First-principles data

compound, symmetry, method, net magnetic moment [μB/atom]
Fe4MnPd2Ni, P4/mmm, r2SCAN, 2.12